Calculated properties

PET-MAD-S 1.6 (machine-learned potential) predicts that rhombohedral AlYN2 in R-3m has a lowest optical phonon at the zone centre (negative if imaginary) of 177.5 cm⁻¹.
DFT (PBE) gives rock-salt AlAs in Fm-3m (-3% biaxial strain in the (001) plane) (remark: doubtful) an energy relative to the unstrained cell of 21.74 meV/atom.
MACE-MPA-0 (machine-learned potential) gives tetragonal CrZrHfN3 in I4mm (remark: without LO-TO splitting) a highest zone-center phonon frequency of 582 cm-1.
MACE-MPA-0 (machine-learned potential) gives a sheet of PtSSe (-1.5% biaxial strain in its plane) an energy relative to the unstrained cell of 4.804 meV/atom and a mean in-plane stress, positive in tension of -1.387 N/m.
DFT (PBEsol) predicts that monoclinic ordered Hf0.5Zr0.5O2 in Pc (+0.5% biaxial strain in the (001) plane) has a longest distance from O to its first shell of neighbours of 2.251 Å and a strain normal to the (001) plane of -0.351 %.
SevenNet-l3i5 (machine-learned potential) predicts that Mg6FeNiO8 in Fm-3m (remark: not the ground state) has a volume of 9.7 Å³/atom.
HSE06 hybrid DFT gives tetragonal barium manganese arsenide in I4/mmm a net magnetic moment of 0.00 μB/atom.
PET-MAD-S 1.6 (machine-learned potential) predicts that Sc4GaN5 in C2/m (remark: without LO-TO splitting) has a highest zone-center phonon frequency of 632 cm-1.
r2SCAN meta-GGA predicts that monoclinic Ge7C in C2/m (+2.25% biaxial strain in the (001) plane) has a density of states within about 0.4 eV of the Fermi level of 0.095 states/eV per atom.
DFT (PBEsol) gives cubic AlTi3N in Pm-3m (+1.5% biaxial strain in the (001) plane, other dimensions held) an energy relative to the unstrained cell of 5.974 meV/atom and a mean in-plane stress, positive in tension of 5.145 GPa.
DFT (PBEsol) predicts that rhombohedral Al2Ga2InN5 in R3m (-1.5% uniaxial strain along [1-100]) has a mean transverse strain of 0.398 %.
vdW-DF gives orthorhombic PtRuO4 in Cmmm a calculated band gap of 0.00 eV.
PET-OMat-S (machine-learned potential) gives trigonal PtK2C2 in P-3m1 (+2% uniaxial strain along [11-20]) an energy relative to the unstrained cell of 0.912 meV/atom and a uniaxial stress, positive in tension of 0.587 GPa.
PET-OMAD-S (machine-learned potential) predicts that monoclinic InSc4Y2N7 in Cm has a lowest optical phonon at the zone centre (negative if imaginary) of 114.8 cm⁻¹.
DFT (PBEsol) predicts that hexagonal tantalum carbide in P6_3mc has a density of 11.64 g/cm³, a mean distance to the nearest neighbour of 2.069 Å, a lattice constant a of 3.402 Å, a lattice constant c of 21.96 Å and a mean distance from the Ta site to its 4 nearest neighbours of 2.076 Å. Measurements on TaC (face-centred cubic, Fm-3m) find a density of 14.3 g/cm³.
MACE-MPA-0 (machine-learned potential) predicts that cubic Ni2FeO4 in Fd-3m (+1.5% biaxial strain in the (001) plane) has an energy relative to the unstrained cell of 3.014 meV/atom and a mean in-plane stress, positive in tension of 3.071 GPa.